First-principles data

compound & theory & remark & result \\
\hline
gas-phase protolysis SiH3N(CH3)2 + N2H4 → SiH2(N(CH3)2)(NHNH2) + H2 & CCSD(T)//ωB97X-D3(BJ) & the same calculation in ωB97M-V missed its lab check on activation energies & H(TS) − H(separated reactants) at 298 K on the singlet (S = 0) surface 136.6 kJ mol⁻¹ \\
the gas-phase reaction Mo(OiPr)6 → MoH(OiPr)5 + Me2CO & r2SCAN-D4//PBE0-D3(BJ) & not checked against measurements & H_TS − H_reactants at 298 K, single step 180.3 kJ mol⁻¹ \\
the gas-phase reaction Mo((CH3)3CN)2(N(CH3)2)2 → Mo((CH3)3CN)2(CH3NCH2) + HN(CH3)2 & optB88-vdW//PBE0-D3(BJ) & the same calculation in ωB97M-V missed its lab check on main-group barriers; the saddle lies below the separated products & transition-state enthalpy relative to reactants at 298 K, one step 159.0 kJ mol⁻¹ \\
gas-phase reaction Al(N(CH3)2)I2 → AlHI2 + CH3NCH2 & CCSD(T)//PBE0-D3(BJ) & the same calculation in ωB97M-V missed its lab check on main-group barriers; the saddle lies below the separated products & transition-state enthalpy relative to reactants at 298 K, one step 166.8 kJ mol⁻¹ \\